Calculated properties

| compound | space group | case | theory | remark | result | measured |
|---|---|---|---|---|---|---|
| MgPbPAs | #160 | in the unit cell of MgGePAs | DFT-PBEsol | - | density of states within about 0.2 eV of the Fermi level 0.169 states/eV per atom; mean Fermi velocity 3.706 10⁵ m/s | - |
| GaAl₂Sb₃ | #119 | - | SevenNet-l3i5 (machine-learned potential) | - | lowest optical phonon at the zone centre (negative if imaginary) 54.68 cm⁻¹ | - |
| GaS | P63mc | - | PBE+D3(BJ) | - | lowest optical phonon at the zone centre (negative if imaginary) 15.52 cm⁻¹; mean electronic relative permittivity 6.538 | GaS (hexagonal, P63/mmc): electronic permittivity = 6.7 (in the basal plane) |
| TiCoPtAl | #99 | in the unit cell of TiRuPtAl | DFT-PBEsol | - | net moment 0.2 μB per atom | - |
| Ti₃MoN₂ | #44 | +1.5% uniaxial strain parallel to [010] | WC | - | calculated band gap 0.0 eV | - |
| MoTiSTe₃ | #156 | - | r²SCAN+rVV10 | doubtful: it includes the strain energy of another functional's geometry | energy of formation -0.7 eV per atom | - |
| WCrSiN | #25 | in the unit cell of WMoSiN | DFT-PBE | - | net moment 0.3 μB per atom | - |
| 3C-SiC | - | - | DFT-PBEsol | - | calculated smallest direct gap 4.456 eV | smallest direct gap = 6.0 eV (3C, 298 K) |